B2 ScCo was studied in r2SCAN, where its 3d-projected electron count per Sc site in the occupied bands equals 2.0, its centroid of the occupied Sc 3d PDOS (EF = 0) equals -1.82 eV, its 3d-projected electron count per Co site in the occupied bands equals 7.9 and its centroid of the occupied Co 3d PDOS (EF = 0) equals -1.80 eV.
Within r2SCAN, Sc₆Cu₅Ga [Cmmm, orthorhombic] is found to have a 3d-projected electron count per Sc site in the occupied bands of 1.9, a centroid of the occupied Sc 3d PDOS (EF = 0) of -1.92 eV, a 3d-projected electron count per Cu site in the occupied bands of 9.7, a centroid of the occupied Cu 3d PDOS (EF = 0) of -3.34 eV, a 4s-projected electron count per Ga site in the occupied bands of 1.3 and a centroid of the occupied Ga 4s PDOS (EF = 0) of -6.61 eV.